Computed values

With r2SCAN (on a learned potential's structures, which DFT didn't relax again where its forces were small, with any size correction from that potential's own relaxations), we obtain for tetragonal Ba3Sc2Te2O12 [No. 115] (remark: here with no correction for the supercell's size) a lowest energy barrier for long-range migration of interstitial Cu of 3.31 eV.
With r²SCAN, we obtain for rhombohedral iron monoaluminide (FeAl) [No. 166] a spin polarization of the current (negative for minority spin) of 79 %, an ω_p,min over all directions of 3.26 eV, a plasma frequency maximized over polarization directions of 3.29 eV, a ρ_0λ of 22.5 10⁻¹⁶ Ω m², a ρ × λ (best axis) of 19.7 10⁻¹⁶ Ω m² and a ρλ along the worst axis of 24.3 10⁻¹⁶ Ω m².
With r²SCAN, we obtain for an interstitial C atom (C_{i}) in hexagonal Tb2MgNi9Zn3B3 [No. 191] (remark: 4f moments left out) a ΔM_tot of the cell on adding one C atom of 0.00 μB.
With G0W0 with spin-orbit coupling, we obtain for Mg4TeSe3 [P4/nmm] a calculated bandgap energy of 2.45 eV.
Calculations on orthorhombic ScClF2 [No. 65] with HSE06+D3 yield a magnetic moment of 0.00 μ_B/atom.
Calculations on cubic SnGe [No. 216] with r²SCAN (remark: with spin-orbit coupling) yield a decomposition energy ΔE_d (compound minus competing phases) of 31 meV/atom.
Calculations on orthorhombic Hf2AuC [No. 59] with r²SCAN yield a crystal density of 14.37 g/cm^3, a decomposition energy ΔE_d (compound minus competing phases) of 83 meV/atom, a cohesive energy (E_coh) of 6.70 eV per atom and a DOS at the Fermi level of 0.57 per eV per atom.
Calculations on KTi6Ru6Al2Bi2 [Pmm2] with r²SCAN yield a formation energy from the elements of -0.68 eV per atom.
With r²SCAN, we obtain for trigonal CoGe4As2 [No. 164] an average volume per atom of 21.8 Å^3/atom.
With r²SCAN, we obtain for the (0001) surface of trigonal K2Mo9N12 [No. 162] a surface energy of 0.49 J/m2.
Calculations on Fe2CoRu [Fm-3m] with OFR2 yield a calculated bandgap energy of 0.00 eV.
Calculations on trigonal CaSb2Br2 [No. 164] with vdW-DF3-opt2 yield a magnetic moment of 0.00 μ_B/atom.
Calculations on C15b NdMgNi4 with r²SCAN yield an average volume per atom of 14.5 Å^3/atom.
With r2SCAN+rVV10, we obtain for monoclinic KNaIn2F6 [No. 7] an average volume per atom of 15.5 Å^3/atom.
Calculations on the (110) surface of cubic LiBaSrOsO6 [No. 216] with r²SCAN yield a surface energy of 0.69 J/m2.
With r2SCAN+rVV10, we obtain for Ca2Y2Te5 [P-3m1] a modulus of rigidity (G) of 18 GPa and a Young's modulus of elasticity of 45 GPa.
With r²SCAN, we obtain for Ca2Sc2O5 [Pbam] an average volume per atom of 12.4 Å^3/atom.
Calculations on an interstitial Ag atom (Ag_{i}) in orthorhombic Mg22SnTe24 [No. 25] with r²SCAN (remark: may include the filling of a band) yield a binding energy for single-Ag insertion of 0.27 eV.
Calculations on tetragonal cadmium germanium nitride (CdGeN2) [No. 122] with HSEsol yield a magnetic moment of 0.00 μ_B/atom.
With r²SCAN, we obtain for the (10-11) surface of hexagonal Ni5AlGe3 [No. 193] (spin-unpolarized) a surface energy of 1.08 J/m2.
With r²SCAN, we obtain for rhombohedral MgSc8In22TcS48 [No. 146] (remark: the magnetic order is undecided) a magnetic moment of 0.04 μ_B/atom.
With r²SCAN, we obtain for La2Tm3Ru2 [P-1] a crystal density of 8.79 g/cm^3, a decomposition energy ΔE_d (compound minus competing phases) of 20 meV/atom and a DOS at the Fermi level of 0.80 per eV per atom.
Calculations on GeSi8As3 [P3m1] with HSE yield a calculated lowest direct bandgap of 0.89 eV, a calculated band gap in the presence of spin-orbit coupling of 0.88 eV, a crystal density of 3.21 g/cm^3 and a decomposition energy ΔE_d (compound minus competing phases) of 59 meV/atom.
Calculations on Y4Th3OsGe2Si10 [Pm] with r²SCAN yield a compression modulus of 100 GPa.
Calculations on trigonal boron monoselenide (BSe) [No. 164] with HSE06+D3 yield a magnetic moment of 0.00 μ_B/atom.
Calculations on an O self-interstitial (O_{i}) in orthorhombic Ba3ZnO4 [No. 26] with r²SCAN yield a binding energy for single-O insertion of 0.63 eV, a volume change on inserting one O atom of 7.9 Å^3 and a ΔM_tot of the cell on adding one O atom of 0.00 μB.
Calculations on the (001) surface of orthorhombic Rb3Mg2ZnAs3 [No. 63] with HSE06, as a correction to r2SCAN+rVV10 yield an IP (HSE06) of 1.62 eV and a HSE06 electron affinity of the most stable surface of 0.25 eV.
Calculations on tetragonal ZnSiTeO6 [No. 102] with r²SCAN yield an electronic part of the relative permittivity at the r²SCAN level of 4.03.
Calculations on tetragonal Zn3BeAl8O16 [No. 115] with r²SCAN yield a crystal density of 4.41 g/cm^3, a decomposition energy ΔE_d (compound minus competing phases) of 25 meV/atom and a cohesive energy (E_coh) of 5.90 eV per atom.
Calculations on Ti5Os4 [P-3m1] with r²SCAN yield a compression modulus of 237 GPa.
Calculations on Ba2TaF9 [P-62m] with r²SCAN yield a magnetic moment of 0.00 μ_B/atom.
Calculations on tetragonal Ta3W4C2 [No. 139] with r²SCAN yield a modulus of rigidity (G) of 149 GPa and a Young's modulus of elasticity of 383 GPa.